DFT results

Nb6InBi in Pm-3 was studied in r2SCAN meta-GGA, where its unscreened Drude plasma energy equals 3.27 eV, its first (lowest) plasmon energy equals 19.15 eV, its plasmonic FOM (−Re ε/Im ε) at 633 nm equals 0.01, its solar absorptivity of the opaque material equals 40 %, its T_lum (film thickness 10 nm) equals 18 % and its average imaginary part of the interband relative permittivity (800–2500 nm) equals 45.

Within r2SCAN meta-GGA, Ti2C in Pbcn is found to have an unscreened Drude plasma energy of 2.50 eV, a minimum principal-axis bare plasma energy ħω_p,min of 1.98 eV, a first (lowest) plasmon energy of 19.00 eV, a solar absorptivity of the opaque material of 49 %, a T_lum (film thickness 10 nm) of 33 % and a width of the hyperbolic frequency range of 0.00 eV.

Within r2SCAN meta-GGA, Mg5Au in Cmmm is found to have an unscreened Drude plasma energy of 7.05 eV, a minimum principal-axis bare plasma energy ħω_p,min of 6.61 eV, a first (lowest) plasmon energy of 10.64 eV, a plasmonic FOM (−Re ε/Im ε) at 633 nm of 1.3, a solar absorptivity of the opaque material of 18 % and a T_lum (film thickness 10 nm) of 18 %.

Within r²SCAN+rVV10, Ag4SbSe4 in C2/m is found to have an unscreened Drude plasma energy of 2.82 eV, a minimum principal-axis bare plasma energy ħω_p,min of 1.57 eV, a first (lowest) plasmon energy of 14.47 eV, a solar absorptivity of the opaque material of 59 %, a T_lum (film thickness 10 nm) of 32 % and a width of the hyperbolic frequency range of 0.39 eV.

Within r2SCAN meta-GGA, Ba3Rh2Zn4 in C2/m is found to have an unscreened Drude plasma energy of 3.37 eV, a minimum principal-axis bare plasma energy ħω_p,min of 2.67 eV, a first (lowest) plasmon energy of 9.25 eV, a plasmonic FOM (−Re ε/Im ε) at 633 nm of 0.15, a solar absorptivity of the opaque material of 43 % and a T_lum (film thickness 10 nm) of 28 %.

ScAu6In in C2/m was studied in r2SCAN meta-GGA, where its unscreened Drude plasma energy equals 4.79 eV, its minimum principal-axis bare plasma energy ħω_p,min equals 4.13 eV, its first (lowest) plasmon energy equals 10.48 eV, its plasmonic FOM (−Re ε/Im ε) at 633 nm equals 0.46, its solar absorptivity of the opaque material equals 34 % and its T_lum (film thickness 10 nm) equals 21 %.

BaAg2Sb2 in P4/nmm was studied in r²SCAN+rVV10, where its unscreened Drude plasma energy equals 4.19 eV, its minimum principal-axis bare plasma energy ħω_p,min equals 2.09 eV, its first (lowest) plasmon energy equals 1.69 eV, its transparency bandwidth above the plasmon resonance equals 0.00 eV, its solar absorptivity of the opaque material equals 51 % and its T_lum (film thickness 10 nm) equals 33 %.

Within r2SCAN meta-GGA, NiAl2Si2 in Immm is found to have an unscreened Drude plasma energy of 6.60 eV, a minimum principal-axis bare plasma energy ħω_p,min of 4.92 eV, a first (lowest) plasmon energy of 17.76 eV, a solar absorptivity of the opaque material of 39 %, a T_lum (film thickness 10 nm) of 21 % and a width of the hyperbolic frequency range of 0.00 eV.

Within r2SCAN meta-GGA, CoRh2Ga3 in P4/mmm is found to have an unscreened Drude plasma energy of 4.08 eV, a first (lowest) plasmon energy of 19.74 eV, a solar absorptivity of the opaque material of 47 %, a T_lum (film thickness 10 nm) of 27 % and an average imaginary part of the interband relative permittivity (800–2500 nm) of 27.

Within r²SCAN+rVV10, Y4GaGeTe2 in P2/m is found to have an unscreened Drude plasma energy of 2.44 eV, a minimum principal-axis bare plasma energy ħω_p,min of 1.68 eV, a first (lowest) plasmon energy of 15.02 eV, a solar absorptivity of the opaque material of 59 %, a T_lum (film thickness 10 nm) of 46 % and a width of the hyperbolic frequency range of 0.00 eV.

Sr3In4Al2 in C2/m was studied in r2SCAN meta-GGA, where its unscreened Drude plasma energy equals 2.66 eV, its minimum principal-axis bare plasma energy ħω_p,min equals 1.98 eV, its first (lowest) plasmon energy equals 11.17 eV, its solar absorptivity of the opaque material equals 44 %, its T_lum (film thickness 10 nm) equals 18 % and its width of the hyperbolic frequency range equals 0.00 eV.

Sr2MgAg7 in P-4m2 was studied in r2SCAN meta-GGA, where its unscreened Drude plasma energy equals 5.06 eV, its minimum principal-axis bare plasma energy ħω_p,min equals 4.85 eV, its first (lowest) plasmon energy equals 3.73 eV, its transparency bandwidth above the plasmon resonance equals 0.00 eV, its plasmonic FOM (−Re ε/Im ε) at 633 nm equals 1.7 and its solar absorptivity of the opaque material equals 22 %.

La5Ge5Si2 in C2/m was studied in r2SCAN meta-GGA, where its unscreened Drude plasma energy equals 2.73 eV, its minimum principal-axis bare plasma energy ħω_p,min equals 2.00 eV, its first (lowest) plasmon energy equals 13.73 eV, its solar absorptivity of the opaque material equals 46 %, its T_lum (film thickness 10 nm) equals 23 % and its width of the hyperbolic frequency range equals 0.00 eV.

Within r2SCAN meta-GGA, Ti3NiRu2 in P4/mmm is found to have an unscreened Drude plasma energy of 3.11 eV, a minimum principal-axis bare plasma energy ħω_p,min of 2.84 eV, a first (lowest) plasmon energy of 13.22 eV, a solar absorptivity of the opaque material of 45 %, a T_lum (film thickness 10 nm) of 16 % and a width of the hyperbolic frequency range of 0.00 eV.

Ni3AuGe6 in R-3m was studied in r2SCAN meta-GGA, where its unscreened Drude plasma energy equals 5.37 eV, its minimum principal-axis bare plasma energy ħω_p,min equals 3.57 eV, its first (lowest) plasmon energy equals 17.45 eV, its plasmonic FOM (−Re ε/Im ε) at 633 nm equals 0.10, its solar absorptivity of the opaque material equals 36 % and its T_lum (film thickness 10 nm) equals 16 %.

MgAg2Sb in I4/mmm was studied in r2SCAN meta-GGA, where its unscreened Drude plasma energy equals 5.74 eV, its minimum principal-axis bare plasma energy ħω_p,min equals 4.99 eV, its first (lowest) plasmon energy equals 11.98 eV, its plasmonic FOM (−Re ε/Im ε) at 633 nm equals 0.45, its solar absorptivity of the opaque material equals 39 % and its T_lum (film thickness 10 nm) equals 31 %.

Within r2SCAN meta-GGA, CrB-type ZrAl is found to have an unscreened Drude plasma energy of 4.47 eV, a minimum principal-axis bare plasma energy ħω_p,min of 3.31 eV, a first (lowest) plasmon energy of 16.28 eV, a solar absorptivity of the opaque material of 48 %, a T_lum (film thickness 10 nm) of 30 % and a width of the hyperbolic frequency range of 0.00 eV.

Within r2SCAN meta-GGA, Ba2Pt6InGe in C2/m is found to have an unscreened Drude plasma energy of 3.00 eV, a minimum principal-axis bare plasma energy ħω_p,min of 2.21 eV, a first (lowest) plasmon energy of 11.21 eV, a solar absorptivity of the opaque material of 47 %, a T_lum (film thickness 10 nm) of 24 % and a width of the hyperbolic frequency range of 0.00 eV.

Within r2SCAN meta-GGA, Sc4InN3 in P63/mmc is found to have an unscreened Drude plasma energy of 3.82 eV, a minimum principal-axis bare plasma energy ħω_p,min of 0.92 eV, a first (lowest) plasmon energy of 13.22 eV, a plasmonic FOM (−Re ε/Im ε) at 633 nm of 0.00, a solar absorptivity of the opaque material of 53 % and a T_lum (film thickness 10 nm) of 50 %.

Pt7Ag4 in C2/m was studied in r2SCAN meta-GGA, where its unscreened Drude plasma energy equals 4.74 eV, its minimum principal-axis bare plasma energy ħω_p,min equals 3.47 eV, its first (lowest) plasmon energy equals 23.72 eV, its plasmonic FOM (−Re ε/Im ε) at 633 nm equals 0.94, its solar absorptivity of the opaque material equals 26 % and its T_lum (film thickness 10 nm) equals 24 %.

Within r2SCAN meta-GGA, GaSn in Pm-3m is found to have an unscreened Drude plasma energy of 11.62 eV, a first (lowest) plasmon energy of 13.46 eV, a plasmonic FOM (−Re ε/Im ε) at 633 nm of 1.8, a solar absorptivity of the opaque material of 9 %, a T_lum (film thickness 10 nm) of 9 % and an average imaginary part of the interband relative permittivity (800–2500 nm) of 43.

Within r2SCAN meta-GGA, Hf2Pt3Cu in P4mm is found to have an unscreened Drude plasma energy of 4.66 eV, a minimum principal-axis bare plasma energy ħω_p,min of 3.88 eV, a first (lowest) plasmon energy of 12.07 eV, a solar absorptivity of the opaque material of 53 %, a T_lum (film thickness 10 nm) of 36 % and a width of the hyperbolic frequency range of 0.00 eV.

Ru2Rh6Pt in C2/m was studied in r2SCAN meta-GGA, where its unscreened Drude plasma energy equals 6.51 eV, its minimum principal-axis bare plasma energy ħω_p,min equals 5.97 eV, its first (lowest) plasmon energy equals 9.16 eV, its plasmonic FOM (−Re ε/Im ε) at 633 nm equals 0.97, its solar absorptivity of the opaque material equals 17 % and its T_lum (film thickness 10 nm) equals 9 %.

Lu5Re2C7 in Cmmm was studied in r2SCAN meta-GGA, where its unscreened Drude plasma energy equals 2.89 eV, its minimum principal-axis bare plasma energy ħω_p,min equals 1.21 eV, its first (lowest) plasmon energy equals 19.56 eV, its solar absorptivity of the opaque material equals 56 %, its T_lum (film thickness 10 nm) equals 32 % and its width of the hyperbolic frequency range equals 0.00 eV.